Calculated properties

Q: What does r2SCAN + Landauer transport give for the manganese-containing Σ = 3 (112)[1-10] symmetrical tilt boundary in face-centred cubic Cu (substituting for Cu, 6.39 solute atoms per nm²) (remark: this method missed its lab check on pure metals' clean boundaries; what a magnetic solute adds depends strongly on the functional; may not be converged)?
A: The RA_↑ is 0.221 fΩ m² and the AR_↓ is 0.872 fΩ m².